Simulation summary

Compound; Symmetry; measured; Method; Remark; Formation energy [eV atom⁻¹]
rhombohedral SnBi2S2Te2; #160; -; vdW-DF-cx; doubtful: it includes the strain energy of another functional's geometry; -0.37
orthorhombic Ta-Hf-W compound Ta2HfW3; #65; -; optB88-vdW; doubtful: it includes the strain energy of another functional's geometry; 0.02
rhombohedral scandium carbide Sc5C; #166; -; LDA; doubtful: it includes the strain energy of another functional's geometry; -0.20
rhombohedral tantalum vanadium carbide TaV5C3; #146; -; PET-MAD-S 1.6 (machine-learned potential); -; -0.59
cubic Mg-Sc-Ag compound MgScAg2; #225; -; LDA; -; -0.34
monoclinic ZnCdN4F4; #12; -; PBEsol+D3(BJ); -; -1.48
Y3ZnAl3Si2; P-62m; -; PET-OMat-S (machine-learned potential); -; -0.62
tetragonal K2SeCl4; #139; -; r2SCAN; -; -1.44
rhombohedral strontium vanadium oxide Sr3V2O8; #166; -; HSE06; -; -2.99
ZrPdAg; P4/nmm; -; SCAN+rVV10; -; -0.43
Mg2PtSn; P63/mmc; -; r2SCAN; -; -0.60
tetragonal Ca-Pd-Sn compound Ca2PdSn; #123; -; r²SCAN+SOC; -; -0.67
tetragonal Hf4PbGeAs6; #121; -; HSE06; -; -0.66
cubic Mn-Ru-Sn compound MnRu2Sn; #225; -; r²SCAN+rVV10; not the ground state; -0.23
InAsO4; I-4; InAsO4 (phase not stated): formation enthalpy = -233.8 kcal/mol (298 K); HSE06; -; -1.42
trigonal magnesium aluminum silicide MgAl2Si2; #164; -; PBEsol; -; -0.01